Simulation summary

ordered ScTe0.5S0.5 in R3m, no. 160 | GGA-PBEsol (remark: doubtful: the average over energy may be far from the value at the Fermi level itself, and can even change the other way) | density of states within about 0.4 eV of the Fermi energy 0.361 states/eV per atom
HfP2O6ClF in P3m1 | MS2 (remark: doubtful) | average electron effective mass 1.07 m_e
NbRh2Pd in P4/mmm, no. 123, substitutional Au on the Pd site (Au_Pd), 1/8 substitution | GGA-PBEsol | ΔE_sub 0.40 eV
Ga7AlTe3Se5 in P3m1, Br substituting for Se (site 2 of 5), 1 in 15 | r²SCAN+D3(BJ) (remark: doubtful) | net spin magnetic moment per cell 0.250 μB | maximum local spin moment 0.022 μB
BaIrGe3 in I4mm, no. 107 | HSEsol | density of states within about 0.4 eV of the Fermi energy 0.322 states/eV per atom
MgZr6Bi2 in P31m, no. 157, neutral Bi vacancy (V_Bi), 27-atom host supercell | TM | density of states within about 0.4 eV of the Fermi energy 0.985 states/eV per atom
Zr5AgSn3 in P63/mcm, Al substituting for Ag, 1 in 4 | r²SCAN+SOC | density of states within about 0.4 eV of the Fermi energy 0.666 states/eV per atom
AlVO4 in C2/m, no. 12 | r²SCAN | lattice parameter a 11.68 Å | lattice constant b 3.606 Å | cell parameter along the c axis 6.349 Å | density 3.703 g cm⁻³ | average nearest-neighbor distance 1.761 Å | lattice parameter β (conventional cell) 107.8 deg
LiIn2BiS2 in I-4m2, no. 119 | optB88-vdW | V/N 28.0 Å^3/atom
ordered In0.25Ga0.75P0.5As0.5 in R3m, no. 160, substitutional Sn on the As site (Sn_As) (site 1 of 4), 1/12 substitution | r²SCAN | lattice parameter a 4.007 Å | cell parameter along the c axis 79.56 Å | average nearest-neighbor distance at the 4-coordinate dopant site 2.608 Å | volume change per atom 0.974 %
SrZrCu10 in Pmmm, no. 47, neutral Cu vacancy (V_Cu) (site 2 of 5), 24-atom host supercell | HSE | density of states within about 0.4 eV of the Fermi energy 0.409 states/eV per atom
NbCuAl in I4mm, no. 107, (100) slab, 4.3-Å-thick slab | HISS | E_vac − E_F 3.96 eV
VCo4Al5 in P4/mmm, no. 123 | GGA-PBEsol | computed energy band gap 0.00 eV
Ag2Pt3Cu3 in R-3m, no. 166 | vdW-DF2 | computed energy band gap 0.00 eV
Cu2TlAlS4 in I-4, no. 82 | r²SCAN | bulk modulus B 74 GPa
ordered Mg0.25Cd0.5Zn0.25Te0.25S0.75 in Cm, no. 8 | LDA | average electron effective mass 0.15 m_e